- SrAlVO₅ in C2/c: r²SCAN E_f -3.05 eV atom⁻¹
- C₂H₁₀ClN₂O₂P in P2₁: r2SCAN+rVV10 E_f -0.67 eV atom⁻¹